First-principles data

## cubic NbC, (110) biaxial strain, ε = +1.6%
PBEsol+DMFT results
maximum long-time d-shell magnetic moment in the paramagnetic phase: 0.088 Bohr magnetons
maximum equal-time d-shell moment: 1.655 Bohr magnetons
ratio of the quasiparticle effective mass to the band mass: 1.060

## CsCl-type RhIn (Pm-3m), (001) biaxial strain, ε = +3%
DFT (LDA) results
mean density of states in a window of roughly ±0.2 eV centred on EF: 0.545 states/eV per atom
average band velocity magnitude at EF: 4.174 10⁵ m/s

## SnSiO4 (Cmmm)
SCAN results
E_form: -2.31 eV/atom

## TiTaNb (P3m1)
DFT (r2SCAN) results
elastic constant C13: 115.3 GPa
elastic constant C33: 261.5 GPa
elastic constant C44: 47.45 GPa
νH: 0.361
longitudinal sound speed in the polycrystalline material: 4.760 km/s
S-wave velocity of the polycrystalline material: 2.219 km/s